clean Ru(0001), reaction HexSH → C6H13S* + H* (by S-H scission; HexSH = hexanethiol), 1.01 nm² surface unit cell, gas-phase pressure of 10 Pa; transition-state theory on r2SCAN+rVV10 (remark: this method missed its lab check on sticking probabilities; a lower path may exist; with estimated vibrations); log10 of the net rate per site in s⁻¹ at 150 °C, ignoring competing reactions 4.4; log10 of the net rate per site in s⁻¹ at 250 °C, ignoring competing reactions 4.3; log10 of the net rate per site in s⁻¹ at 350 °C, ignoring competing reactions 4.3; log10 of the net rate per site in s⁻¹ at 450 °C, ignoring competing reactions 4.3